First-principles data

Task: estimate the r2SCAN+rVV10 with HSE06 band edges result for GeH on PbBi2Te4 (remark: this method failed a lab check: barrier for holes).
Answer: VBM of the bottom layer relative to the top layer -0.449 eV

Task: estimate the r2SCAN+rVV10 with HSE06 band edges result for tetragonal MnF2 (100)/cubic CdTe (110).
Answer: VBM of the film relative to the substrate -1.85 eV and CBM of the film relative to the substrate 1.67 eV

Q: What does r2SCAN+rVV10 with HSE06 band edges give for F-43m SiC(111)B on Fm-3m Be2C(111)?
A: The VBM of the film relative to the substrate is -2.03 eV and the CBM of the film relative to the substrate is -1.72 eV.

Task: estimate the r2SCAN+rVV10 with HSE06 band edges result for Pmmn CuTe(001) on P42/mnm MgF2(110) (remark: this method failed a lab check: a barrier's change between two metals on one substrate).
Answer: electron Schottky barrier 3.14 eV and hole Schottky barrier 6.49 eV

Q: What does r2SCAN+rVV10 give for a film of tetragonal Zn3P2 (001) on cubic GaAs (100)?
A: The work of separation per unit area is 0.773 J/m2, the minimum distance across the interface d_min is 2.43 Å and the dipole-induced potential shift at the interface is 0.0314 eV.

Task: estimate the r2SCAN+rVV10 result for a film of monoclinic HfZrO4 (001) [ferroelectric hafnia (100)] on NaCl-type TbN (100).
Answer: work of separation per unit area 1.74 J/m2, minimum distance across the interface d_min 2.25 Å and dipole-induced potential shift at the interface 2.27 eV

Task: estimate the r2SCAN+rVV10 result for a film of tetragonal Sn (110) on hexagonal CrSb (10-11), lattice match 2.
Answer: work of separation per unit area 1.69 J/m2, minimum distance across the interface d_min 2.75 Å and contact potential difference 0.866 eV

Task: estimate the r2SCAN+rVV10 with HSE06 band edges result for rhombohedral MgB9N (0001)/hexagonal MoS2 (0001).
Answer: VBM of the film relative to the substrate 0.0384 eV and CBM of the film relative to the substrate 0.946 eV

Task: estimate the r2SCAN+rVV10 result for a film of orthorhombic Sr2Nb2O7 (010) on cubic SrTiO3 (110).
Answer: work of separation per unit area 1.09 J/m2, minimum distance across the interface d_min 2.41 Å and dipole-induced potential shift at the interface -0.208 eV

Task: estimate the r2SCAN+rVV10 with HSE06 band edges result for P63/mmc MgMoN2(0001) on I4/mmm Sr4As2O(001).
Answer: VBM of the film relative to the substrate 1.68 eV and CBM of the film relative to the substrate 1.21 eV

Task: estimate the r2SCAN+rVV10 result for a film of cubic NaF (100) on cubic CaTe (100).
Answer: work of separation per unit area 0.517 J/m2, minimum distance across the interface d_min 2.38 Å and dipole-induced potential shift at the interface -1.97 eV

Q: What does r2SCAN+rVV10 give for a film of fcc Co (110) on tetragonal Nb5Si3 (110)?
A: The work of separation per unit area is 4.49 J/m2, the minimum distance across the interface d_min is 2.38 Å and the contact potential difference is 0.456 eV.